First-principles data

crystal & symmetry & theory & remark & energy relative to the composition-weighted average of GaAlS3 and InAlS3 in their Cm forms [meV/atom] \\
\hline
InGaAl2S6 (indium gallium aluminum sulfide) & No. 8 & r2SCAN & doubtful: it includes the strain energy of another functional's geometry & -27.93 \\